First-principles data

formula; system; method; remark; result
LaF₃ (0001) surface; ligand transfer F* + SiHCl(CH3)2 → H* + SiFCl(CH3)2, which hands H to a top La atom (originally bonded to 9 F), A = 1.33 nm² per surface cell; transition-state theory on HSE06-D3(BJ)//r²SCAN+rVV10; "r2SCAN+rVV10 missed its lab check on barriers; a higher saddle may lie on the way; a lower path may exist; the barrier may be largely the molecule's release from another site; the products lie above the transition state; the saddle covers only a later part of the step"; "log10 of the rate of crossing the barrier in s⁻¹ (from the gas at 1 Torr, per free site, 150 °C) -5.2; log10 of the rate of crossing the barrier in s⁻¹ (from the gas at 1 Torr, per free site, 250 °C) -4.2; log10 of the rate of crossing the barrier in s⁻¹ (from the gas at 1 Torr, per free site, 350 °C) -3.6; log10 of the rate constant of crossing the barrier in s⁻¹ (from the adsorbed state, 150 °C) -0.2; log10 of the rate constant of crossing the barrier in s⁻¹ (from the adsorbed state, 250 °C) 2.1; log10 of the rate constant of crossing the barrier in s⁻¹ (from the adsorbed state, 350 °C) 3.6"
GaSb (110) surface, otherwise clean; "reaction AsH3(g) + Cl* → AsH2* + HCl(g) (exchange with a surface group; the molecule's H atom bonds to the surface group's Cl atom, and the rest of the molecule stays on the surface) at a surface Ga atom, H on an adjacent Sb, 1.58 nm² surface cell"; transition-state theory on r²SCAN+rVV10; "not checked against measurements; the products lie above the transition state"; "log10 of the rate of crossing the barrier in s⁻¹ (from the gas at 1 Torr, per free site, 400 °C) 2.3; log10 of the rate of crossing the barrier in s⁻¹ (from the gas at 1 Torr, per free site, 550 °C) 2.5; log10 of the rate of crossing the barrier in s⁻¹ (from the gas at 1 Torr, per free site, 700 °C) 2.7; log10 of the rate constant of crossing the barrier in s⁻¹ (from the adsorbed state, 400 °C) 7.2; log10 of the rate constant of crossing the barrier in s⁻¹ (from the adsorbed state, 550 °C) 8.4; log10 of the rate constant of crossing the barrier in s⁻¹ (from the adsorbed state, 700 °C) 9.2"
(101) surface of α-cristobalite SiO₂ with 4.9 Q³ silanols per nm²; reaction O-H* + ZnMe2 → O-ZnMe* + CH4 (first ligand exchange), lateral cell size 1.63 nm²; transition-state theory on HSE06-D3(BJ)//r²SCAN+rVV10 with a ωB97M-V cluster correction; r2SCAN+rVV10 missed its lab check on barriers; "log10 of the rate of crossing the barrier in s⁻¹ (from the gas at 1 Torr, per free site, 100 °C) -0.9; log10 of the rate of crossing the barrier in s⁻¹ (from the gas at 1 Torr, per free site, 200 °C) -0.5; log10 of the rate of crossing the barrier in s⁻¹ (from the gas at 1 Torr, per free site, 300 °C) -0.2; log10 of the rate of crossing the barrier in s⁻¹ (from the gas at 1 Torr, per free site, 400 °C) 0.0; log10 of the rate constant of crossing the barrier in s⁻¹ (from the adsorbed state, 100 °C) 3.6; log10 of the rate constant of crossing the barrier in s⁻¹ (from the adsorbed state, 200 °C) 5.5"
ZnF₂ (110) surface; ligand transfer F* + SOCl2 → Cl* + SOFCl, which hands Cl to a top Zn atom (originally bonded to 5 F), A = 1.65 nm² per surface cell; transition-state theory on r²SCAN+rVV10; "this method missed its lab check on barriers; a lower path may exist; the products lie above the transition state"; "log10 of the rate of crossing the barrier in s⁻¹ (from the gas at 1 Torr, per free site, 250 °C) 2.9; log10 of the rate of crossing the barrier in s⁻¹ (from the gas at 1 Torr, per free site, 350 °C) 2.6; log10 of the rate constant of crossing the barrier in s⁻¹ (from the adsorbed state, 150 °C) 2.8; log10 of the rate constant of crossing the barrier in s⁻¹ (from the adsorbed state, 250 °C) 4.8; log10 of the rate constant of crossing the barrier in s⁻¹ (from the adsorbed state, 350 °C) 6.1"
β-Si3N4(0001) with 6.0 NH2 and 6.0 NH per nm²; "reaction N-WCl4* + N2H4 → N-WCl3(NHNH2)* + HCl (co-reactant's ligand exchange; following N-H* + WCl5 → N-WCl4* + HCl; the grafted W is bonded to one N of the surface; one surface proton has also moved), 1.50 nm² cell"; transition-state theory on rev-vdW-DF2//r²SCAN+rVV10; "r2SCAN+rVV10 missed its lab check on barriers; a lower path may exist; the products lie above the transition state"; "log10 of the rate of crossing the barrier in s⁻¹ (from the gas at 1 Torr, per free site, 200 °C) 0.8; log10 of the rate of crossing the barrier in s⁻¹ (from the gas at 1 Torr, per free site, 300 °C) 1.1; log10 of the rate of crossing the barrier in s⁻¹ (from the gas at 1 Torr, per free site, 400 °C) 1.3; log10 of the rate constant of crossing the barrier in s⁻¹ (from the adsorbed state, 100 °C) 0.1; log10 of the rate constant of crossing the barrier in s⁻¹ (from the adsorbed state, 200 °C) 2.9; log10 of the rate constant of crossing the barrier in s⁻¹ (from the adsorbed state, 300 °C) 4.8"
(112̄0)-oriented 4H-SiC with its surface capped by H atoms; "reaction Al(CH3)3(g) + H* → Al(CH3)2* + CH4(g) (exchange with a surface group; the two bonds swap partners) at a surface Si atom, lateral cell size 1.07 nm²"; transition-state theory on RPBE//r²SCAN+rVV10; not checked against measurements; "log10 of the rate of crossing the barrier in s⁻¹ (from the gas at 1 Torr, per free site, 1100 °C) -6.3; log10 of the rate of crossing the barrier in s⁻¹ (from the gas at 1 Torr, per free site, 1350 °C) -5.1; log10 of the rate of crossing the barrier in s⁻¹ (from the gas at 1 Torr, per free site, 1600 °C) -4.1"
Si(111) surface with each topmost Si atom bonded to one H atom; etch step (*Si)3SiH + NF2(g) → (*Si)3Si• + NHF2(g) (NF2• taking H), 1.15 nm² slab model; transition-state theory on HSE06-D3(BJ)//r²SCAN+rVV10 with a ωB97M-V cluster correction; "r2SCAN+rVV10 missed its lab check on barriers; semilocal DFT tends to lower or remove radicals' barriers"; "log10 of the rate of crossing the barrier in s⁻¹ (from the gas at 1 Torr, per free site, 25 °C) -7.8; log10 of the rate of crossing the barrier in s⁻¹ (from the gas at 1 Torr, per free site, 250 °C) -3.3; log10 of the rate of crossing the barrier in s⁻¹ (from the gas at 1 Torr, per free site, 600 °C) -0.8; log10 of the rate constant of crossing the barrier in s⁻¹ (from the adsorbed state, 25 °C) 1.1"
hydroxylated α-Al2O3(0001), with 5.1 terminal OH and 5.1 bridging OH per nm²; reaction O-H* + GaMe3 → O-GaMe2* + CH4 (first ligand exchange), 1.37 nm² cell; transition-state theory on HSE06-D3(BJ)//r²SCAN+rVV10; r2SCAN+rVV10 missed its lab check on barriers; "log10 of the rate of crossing the barrier in s⁻¹ (from the gas at 1 Torr, per free site, 100 °C) 1.6; log10 of the rate of crossing the barrier in s⁻¹ (from the gas at 1 Torr, per free site, 200 °C) 1.1; log10 of the rate of crossing the barrier in s⁻¹ (from the gas at 1 Torr, per free site, 300 °C) 0.8; log10 of the rate of crossing the barrier in s⁻¹ (from the gas at 1 Torr, per free site, 400 °C) 0.5; log10 of the rate constant of crossing the barrier in s⁻¹ (from the adsorbed state, 100 °C) 2.8; log10 of the rate constant of crossing the barrier in s⁻¹ (from the adsorbed state, 200 °C) 4.8"
In₀.₅Ga₀.₅As(110) (clean surface); etch step CH2F2(g) → CH2F (on 1 As) + F (on 1 Ga) (CH2F2 breaking its C-F bond), 1.46 nm² slab model; transition-state theory on rev-vdW-DF2//r²SCAN+rVV10; "not checked against measurements; the alloy is an ordered stand-in"; "log10 of the rate of crossing the barrier in s⁻¹ (from the gas at 1 Torr, per free site, 25 °C) -7.5; log10 of the rate of crossing the barrier in s⁻¹ (from the gas at 1 Torr, per free site, 250 °C) -3.6; log10 of the rate of crossing the barrier in s⁻¹ (from the gas at 1 Torr, per free site, 600 °C) -1.3; log10 of the rate constant of crossing the barrier in s⁻¹ (from the adsorbed state, 25 °C) -1.7; log10 of the rate constant of crossing the barrier in s⁻¹ (from the adsorbed state, 250 °C) 3.8; log10 of the rate constant of crossing the barrier in s⁻¹ (from the adsorbed state, 600 °C) 6.8"
bare anatase TiO₂(001); etch step NF3(g) → 2 F (each on 1 Ti) + NF (on 1 O), with the surface's Ti-O and Ti-O parted (NF3 breaking its N-F bond), A = 1.28 nm² per surface cell; transition-state theory on ωB97M-V//r²SCAN+rVV10; "not checked against measurements; the surface is metastable, as it has a lower form"; "log10 of the rate of crossing the barrier in s⁻¹ (from the gas at 1 Torr, per free site, 25 °C) -3.6; log10 of the rate of crossing the barrier in s⁻¹ (from the gas at 1 Torr, per free site, 250 °C) -1.6; log10 of the rate of crossing the barrier in s⁻¹ (from the gas at 1 Torr, per free site, 600 °C) -0.3; log10 of the rate constant of crossing the barrier in s⁻¹ (from the adsorbed state, 25 °C) 2.4; log10 of the rate constant of crossing the barrier in s⁻¹ (from the adsorbed state, 250 °C) 6.5; log10 of the rate constant of crossing the barrier in s⁻¹ (from the adsorbed state, 600 °C) 8.6"
Si₀.₅Ge₀.₅(100), each dimer Si-OH/Ge-H, with the orientation alternating between the two sides of the row; "reaction O-H* + Si2Cl6 → O-Si(SiCl3)Cl2* + HCl (first ligand exchange; SiCl3 = trichlorosilyl), lateral cell area of 1.22 nm²"; transition-state theory on HSE06-D3(BJ)//r²SCAN+rVV10; "r2SCAN+rVV10 missed its lab check on barriers; one random arrangement of the alloy"; "log10 of the rate of crossing the barrier in s⁻¹ (from the gas at 1 Torr, per free site, 100 °C) 0.9; log10 of the rate of crossing the barrier in s⁻¹ (from the gas at 1 Torr, per free site, 200 °C) 0.5; log10 of the rate of crossing the barrier in s⁻¹ (from the gas at 1 Torr, per free site, 300 °C) 0.3; log10 of the rate of crossing the barrier in s⁻¹ (from the gas at 1 Torr, per free site, 400 °C) 0.1; log10 of the rate constant of crossing the barrier in s⁻¹ (from the adsorbed state, 100 °C) 5.1; log10 of the rate constant of crossing the barrier in s⁻¹ (from the adsorbed state, 200 °C) 6.5"
HfF4(100); ligand transfer F* + CH3COOH → CH3COO* + HF, which hands CH3COO to a top Hf atom (originally bonded to 6 F), 1.52 nm² cell; transition-state theory on rev-vdW-DF2//r²SCAN+rVV10; "r2SCAN+rVV10 missed its lab check on barriers; the products lie above the transition state"; "log10 of the rate of crossing the barrier in s⁻¹ (from the gas at 1 Torr, per free site, 350 °C) 3.7; log10 of the rate constant of crossing the barrier in s⁻¹ (from the adsorbed state, 150 °C) 0.3; log10 of the rate constant of crossing the barrier in s⁻¹ (from the adsorbed state, 250 °C) 2.6; log10 of the rate constant of crossing the barrier in s⁻¹ (from the adsorbed state, 350 °C) 4.2"
bare bixbyite In2O3(111); ligand transfer O* + PCl3 → O-PCl2* + Cl*, which hands Cl to a top In atom (originally bonded to 5 O), 1.78 nm² cell; transition-state theory on RPBE//r²SCAN+rVV10; "not checked against measurements; a barrierless path may exist; the barrier may be largely the molecule's release from another site; the ligand ends on another atom"; "log10 of the rate of crossing the barrier in s⁻¹ (from the gas at 1 Torr, per free site, 150 °C) -13.2; log10 of the rate of crossing the barrier in s⁻¹ (from the gas at 1 Torr, per free site, 250 °C) -10.4; log10 of the rate of crossing the barrier in s⁻¹ (from the gas at 1 Torr, per free site, 350 °C) -8.4"
clean GaN(10-10); "reaction PH3(g) → PH2* + H* (dissociative adsorption; PH2 goes to the Ga atom and H to the N atom) at two bonded surface atoms (bare Ga and bare N), 1.32 nm² cell"; transition-state theory on rev-vdW-DF2//r²SCAN+rVV10; r2SCAN+rVV10 missed its lab check on barriers; "log10 of the rate of crossing the barrier in s⁻¹ (from the gas at 1 Torr, per free site, 700 °C) 3.2; log10 of the rate of crossing the barrier in s⁻¹ (from the gas at 1 Torr, per free site, 900 °C) 3.2; log10 of the rate of crossing the barrier in s⁻¹ (from the gas at 1 Torr, per free site, 1100 °C) 3.3; log10 of the rate constant of crossing the barrier in s⁻¹ (from the adsorbed state, 700 °C) 9.4; log10 of the rate constant of crossing the barrier in s⁻¹ (from the adsorbed state, 900 °C) 10.0; log10 of the rate constant of crossing the barrier in s⁻¹ (from the adsorbed state, 1100 °C) 10.5"
Ge(100)-2×1 with both atoms of every dimer capped by a single H; reaction Ge-H* + GaMe3 → Ge-GaMe2* + CH4 (ligand exchange on a hydrogen-ended surface), lateral cell area of 1.28 nm²; transition-state theory on rev-vdW-DF2//r²SCAN+rVV10; not checked against measurements; "log10 of the rate of crossing the barrier in s⁻¹ (from the gas at 1 Torr, per free site, 100 °C) -5.6; log10 of the rate of crossing the barrier in s⁻¹ (from the gas at 1 Torr, per free site, 200 °C) -4.4; log10 of the rate of crossing the barrier in s⁻¹ (from the gas at 1 Torr, per free site, 300 °C) -3.6; log10 of the rate of crossing the barrier in s⁻¹ (from the gas at 1 Torr, per free site, 400 °C) -3.0; log10 of the rate constant of crossing the barrier in s⁻¹ (from the adsorbed state, 100 °C) 1.7; log10 of the rate constant of crossing the barrier in s⁻¹ (from the adsorbed state, 200 °C) 4.0"
amorphous Si2N2O with 1.7 NH2, 3.4 OH and 3.4 NH per nm²; "etch step (*O)SiF3 + H2O(g) → *OH + SiF3(OH)(g) (H2O breaking the last Si-O back bond; once the site has reacted with 2 HF; the site also has a dative bond to *NH2), at the Si that starts bonded to F at 1.64, F at 1.64, F at 1.67, N at 1.74 and O at 1.77 Å, whose 1.77 Å bond breaks, 1.18 nm² cell"; transition-state theory on rev-vdW-DF2//r²SCAN+rVV10; "r2SCAN+rVV10 missed its lab check on barriers; a higher saddle may lie on the way; its edge-sharing tetrahedra may be unusually reactive; one patch of a glass that a learned potential made; one site of one small amorphous model; other bonds change too; the reference surface relaxed to a lower form; the surface is metastable, as it has a lower form"; "log10 of the rate of crossing the barrier in s⁻¹ (from the gas at 1 Torr, per free site, 25 °C) -16.5; log10 of the rate of crossing the barrier in s⁻¹ (from the gas at 1 Torr, per free site, 250 °C) -8.7; log10 of the rate of crossing the barrier in s⁻¹ (from the gas at 1 Torr, per free site, 600 °C) -4.5; log10 of the rate constant of crossing the barrier in s⁻¹ (from the adsorbed state, 25 °C) -14.2; log10 of the rate constant of crossing the barrier in s⁻¹ (from the adsorbed state, 250 °C) -3.2; log10 of the rate constant of crossing the barrier in s⁻¹ (from the adsorbed state, 600 °C) 2.6"
AlN(10-10), with one OH on each top Al and one H on each top N; reaction O-H* + InMe3 → O-InMe2* + CH4 (first ligand exchange), 0.93 nm² cell; transition-state theory on HSE06-D3(BJ)//r²SCAN+rVV10; r2SCAN+rVV10 missed its lab check on barriers; "log10 of the rate of crossing the barrier in s⁻¹ (from the gas at 1 Torr, per free site, 200 °C) 3.5; log10 of the rate of crossing the barrier in s⁻¹ (from the gas at 1 Torr, per free site, 300 °C) 2.8; log10 of the rate of crossing the barrier in s⁻¹ (from the gas at 1 Torr, per free site, 400 °C) 2.3; log10 of the rate constant of crossing the barrier in s⁻¹ (from the adsorbed state, 100 °C) 5.2; log10 of the rate constant of crossing the barrier in s⁻¹ (from the adsorbed state, 200 °C) 6.9; log10 of the rate constant of crossing the barrier in s⁻¹ (from the adsorbed state, 300 °C) 7.9"
non-crystalline AlOF; ligand transfer F* + SiCl3(CH3) → Cl* + SiFCl2(CH3), which hands Cl to a top Al atom (originally bonded to 4 F and 2 O), A = 1.39 nm² per surface cell; transition-state theory on r²SCAN+rVV10; "this method missed its lab check on barriers; one site of one small amorphous model; the barrier may be largely the molecule's release from another site; the starting site has a lower form"; "log10 of the rate of crossing the barrier in s⁻¹ (from the gas at 1 Torr, per free site, 150 °C) -5.6; log10 of the rate of crossing the barrier in s⁻¹ (from the gas at 1 Torr, per free site, 250 °C) -4.4; log10 of the rate of crossing the barrier in s⁻¹ (from the gas at 1 Torr, per free site, 350 °C) -3.6; log10 of the rate constant of crossing the barrier in s⁻¹ (from the adsorbed state, 150 °C) -0.9; log10 of the rate constant of crossing the barrier in s⁻¹ (from the adsorbed state, 250 °C) 1.6; log10 of the rate constant of crossing the barrier in s⁻¹ (from the adsorbed state, 350 °C) 3.3"
clean (2×2)-reconstructed InN(0001) with indium adatoms; "reaction PH3(g) → PH2* + H* (dissociative adsorption; PH2 goes to the In rest atom and H to the In adatom) at an adatom and the nearest rest atom (bare In and bare In), lateral cell area of 1.30 nm²"; transition-state theory on rev-vdW-DF2//r²SCAN+rVV10; "r2SCAN+rVV10 missed its lab check on barriers; its electronic state is in doubt"; "log10 of the rate of crossing the barrier in s⁻¹ (from the gas at 1 Torr, per free site, 400 °C) 3.1; log10 of the rate of crossing the barrier in s⁻¹ (from the gas at 1 Torr, per free site, 550 °C) 3.0; log10 of the rate of crossing the barrier in s⁻¹ (from the gas at 1 Torr, per free site, 700 °C) 3.0"
clean (110) surface of InAs; "reaction SbH3(g) → SbH2* + H* (dissociative adsorption; SbH2 goes to the In atom and H to the As atom) at two bonded surface atoms (bare In and bare As), lateral cell area of 1.57 nm²"; transition-state theory on ωB97M-V//r²SCAN+rVV10; r2SCAN+rVV10 missed its lab check on barriers; "log10 of the rate of crossing the barrier in s⁻¹ (from the gas at 1 Torr, per free site, 400 °C) -2.8; log10 of the rate of crossing the barrier in s⁻¹ (from the gas at 1 Torr, per free site, 550 °C) -1.8; log10 of the rate of crossing the barrier in s⁻¹ (from the gas at 1 Torr, per free site, 700 °C) -1.0; log10 of the rate constant of crossing the barrier in s⁻¹ (from the adsorbed state, 400 °C) 3.0; log10 of the rate constant of crossing the barrier in s⁻¹ (from the adsorbed state, 550 °C) 4.8; log10 of the rate constant of crossing the barrier in s⁻¹ (from the adsorbed state, 700 °C) 6.0"
clean AlAs(001)-c(4×4)β; reaction PH3(g) → PH2* + H* (dissociative adsorption) at the two atoms of one dimer (bare As and bare As), the dimer is the middle one of its block, 1.28 nm² cell; transition-state theory on RPBE//r²SCAN+rVV10; r2SCAN+rVV10 missed its lab check on barriers; "log10 of the rate of crossing the barrier in s⁻¹ (from the gas at 1 Torr, per free site, 400 °C) -12.3; log10 of the rate of crossing the barrier in s⁻¹ (from the gas at 1 Torr, per free site, 550 °C) -9.4; log10 of the rate of crossing the barrier in s⁻¹ (from the gas at 1 Torr, per free site, 700 °C) -7.4"
clean Ni(100); etch step SF6(g) → 2 F (each on 2 Ni) + SF4 (on 2 Ni), where the SF4 is held only through its F, with no bond from its S to the surface (SF6 breaking its S-F bond), A = 0.96 nm² per surface cell; transition-state theory on r²SCAN+rVV10; not checked against measurements; "log10 of the rate of crossing the barrier in s⁻¹ (from the gas at 1 Torr, per free site, 25 °C) 4.2; log10 of the rate of crossing the barrier in s⁻¹ (from the gas at 1 Torr, per free site, 250 °C) 4.2; log10 of the rate of crossing the barrier in s⁻¹ (from the gas at 1 Torr, per free site, 600 °C) 4.5; log10 of the rate constant of crossing the barrier in s⁻¹ (from the adsorbed state, 25 °C) 10.4; log10 of the rate constant of crossing the barrier in s⁻¹ (from the adsorbed state, 250 °C) 11.9"
CaF₂ (111) surface; ligand transfer F* + SiHCl(CH3)2 → Cl* + SiHF(CH3)2, which hands Cl to a top Ca atom (originally bonded to 7 F), A = 1.52 nm² per surface cell; transition-state theory on r²SCAN+rVV10; "this method missed its lab check on barriers; a barrierless path may exist; a lower path may exist"; "log10 of the rate of crossing the barrier in s⁻¹ (from the gas at 1 Torr, per free site, 150 °C) -2.3; log10 of the rate of crossing the barrier in s⁻¹ (from the gas at 1 Torr, per free site, 250 °C) -1.8; log10 of the rate of crossing the barrier in s⁻¹ (from the gas at 1 Torr, per free site, 350 °C) -1.4; log10 of the rate constant of crossing the barrier in s⁻¹ (from the adsorbed state, 150 °C) 4.7; log10 of the rate constant of crossing the barrier in s⁻¹ (from the adsorbed state, 250 °C) 6.0; log10 of the rate constant of crossing the barrier in s⁻¹ (from the adsorbed state, 350 °C) 6.9"
InGaZnO₄ (amorphous, clean surface); etch step NF3(g) → F (on 2 Zn) + NF2 (on 1 O) (NF3 breaking its N-F bond), 1.16 nm² slab model; transition-state theory on r²SCAN+rVV10; "not checked against measurements; one patch of a glass that a learned potential made"; "log10 of the rate of crossing the barrier in s⁻¹ (from the gas at 1 Torr, per free site, 250 °C) 3.8; log10 of the rate of crossing the barrier in s⁻¹ (from the gas at 1 Torr, per free site, 600 °C) 3.2; log10 of the rate constant of crossing the barrier in s⁻¹ (from the adsorbed state, 25 °C) 8.8; log10 of the rate constant of crossing the barrier in s⁻¹ (from the adsorbed state, 250 °C) 10.3; log10 of the rate constant of crossing the barrier in s⁻¹ (from the adsorbed state, 600 °C) 11.2"
Cl-terminated Ge(001)-(2×1); "reaction P(SiH3)3(g) + Cl* → P(SiH3)2* + SiH3Cl(g) (exchange with a surface group; the two bonds swap partners) at a surface Sn atom next to Ge, lateral cell area of 2.56 nm²"; transition-state theory on ωB97M-V//r²SCAN+rVV10 with a CCSD(T) cluster correction; not checked against measurements; "log10 of the rate of crossing the barrier in s⁻¹ (from the gas at 1 Torr, per free site, 300 °C) -2.3; log10 of the rate of crossing the barrier in s⁻¹ (from the gas at 1 Torr, per free site, 400 °C) -2.0; log10 of the rate of crossing the barrier in s⁻¹ (from the gas at 1 Torr, per free site, 500 °C) -1.9; log10 of the rate constant of crossing the barrier in s⁻¹ (from the adsorbed state, 300 °C) 5.9; log10 of the rate constant of crossing the barrier in s⁻¹ (from the adsorbed state, 400 °C) 6.9; log10 of the rate constant of crossing the barrier in s⁻¹ (from the adsorbed state, 500 °C) 7.6"